Simulation summary

| Crystal | Space group | System | Theory | Remark | Result |
|---|---|---|---|---|---|
| CuAu5Sn4 | - | (110) film, about 12 Å thick, with Ag for the outermost Sn | r²SCAN | - | near-Fermi-level density of states (DOS, window half-width ≈ 0.2 eV) 0.393 states/eV per atom |
| orthorhombic Cd2SeTe | Pmc21 | - | MACE-MPA-0 (machine-learned potential) | - | heat of formation -0.56 eV/atom |
| tetragonal Ta8Ru (110) | I4/mmm | 13.8 Å thin film | HISS | - | work function 5.09 eV |
| rhombohedral Ag2Cu3 (10-11) | R-3m | 9.4 Å thin film | HSE06 | doubtful: it includes the strain energy of another functional's geometry | E_surf 0.97 J m-2 |